Calculated properties

Al2SbAs (space group Pca21), 2 + 2 superlattice; PET-OMat-S (machine-learned potential); heat of formation: -0.3 eV atom⁻¹
AlAs4Ga2Sc (space group Pm, No. 6), 1/1 superlattice; PET-OMAD-S+D3(BJ) (machine-learned potential); heat of formation: -0.4 eV atom⁻¹
AgAuIn2 (space group Pmma, No. 51); PBEsol; heat of formation: -0.1 eV atom⁻¹
MnP-type PdSi (space group Pnma, No. 62); PBEsol; heat of formation: -0.6 eV atom⁻¹; vs expt.: formation enthalpy = -54 kJ/mol
ZnCdC2O6 (space group R-3), 1 + 1 superlattice; MACE-MPA-0 (machine-learned potential); heat of formation: -1.6 eV atom⁻¹
Al2Ga2S3Se3 (space group P1, No. 1), 1/1 superlattice; PET-OMat-S (machine-learned potential); heat of formation: -0.8 eV atom⁻¹
Al4SbAsBi2 (space group P-4m2), 1 + 1 superlattice; MACE-MPA-0 (machine-learned potential); heat of formation: -0.1 eV atom⁻¹
ordered PdSi0.5Ge0.5 (space group P2_1/c, No. 14), 2/2 superlattice; PBE; heat of formation: -0.5 eV atom⁻¹
AsPPd2Sr (space group I4mm, No. 107); MACE-MPA-0 (machine-learned potential); heat of formation: -0.8 eV atom⁻¹
calcite-type BInO3 (space group R-3c, No. 167); LDA (remark: doubtful: it includes the strain energy of another functional's geometry); heat of formation: -2.3 eV atom⁻¹
Pb4SSe2Te (space group P4mm, No. 99), 1/1 superlattice; PBEsol; heat of formation: -0.5 eV atom⁻¹
Al2GaInO6 (space group Pm, No. 6), 2/2 superlattice; PBEsol; heat of formation: -2.3 eV atom⁻¹
TaNbS2F4 (space group P4/mmm), 2 + 2 superlattice; PBEsol; heat of formation: -2.0 eV atom⁻¹
C2CrFe (space group P-6m2, No. 187); LDA (remark: doubtful: it includes the strain energy of another functional's geometry); heat of formation: 0.3 eV atom⁻¹
LaYLuAlO6 (space group R3), 2 + 2 superlattice; SevenNet-0 (machine-learned potential); heat of formation: -3.3 eV atom⁻¹
Co2IrPtSi4 (space group Pm, No. 6), 1/1 superlattice; PBE; heat of formation: -0.6 eV atom⁻¹
Cs2AgAuO2 (space group C2/m), 1 + 1 superlattice; AM05 (remark: doubtful: it includes the strain energy of another functional's geometry); heat of formation: -0.8 eV atom⁻¹
HfNTi (space group Cmmm, No. 65), 1/1 superlattice; SevenNet-l3i5 (machine-learned potential); heat of formation: -1.3 eV atom⁻¹
SeTeV, two-dimensional crystal; PBE+D3(BJ); heat of formation: -0.4 eV atom⁻¹
Mo2Ni2Cu2AlIr (space group Pmmm), 1 + 1 superlattice; LDA (remark: doubtful: it includes the strain energy of another functional's geometry); heat of formation: 0.0 eV atom⁻¹
AsI2S2Sb (space group P2_1/m, No. 11), 4/4 superlattice; rev-vdW-DF2; heat of formation: -0.5 eV atom⁻¹
ZrWN2 (space group P-6m2), 4 + 4 superlattice; SevenNet-l3i5 (machine-learned potential); heat of formation: -0.7 eV atom⁻¹
Hf2N6NbVZr2 (space group P3m1, No. 156), 1/1 superlattice; PBEsol (remark: not the ground state; doubtful: it includes the strain energy of another functional's geometry); heat of formation: -1.7 eV atom⁻¹
Au2CuIn (space group Pmmm, No. 47); MS2 (remark: doubtful: it includes the strain energy of another functional's geometry); heat of formation: -0.1 eV atom⁻¹